DFT results

formula & space group & case & theory & mean density of states in a window of roughly ±0.2 eV centred on EF [states/eV per atom] \\
\hline
monoclinic TaMoS4 & Pm, no. 6 & 2D sheet, 2 ML & PBE+D3(BJ) & 0.467 \\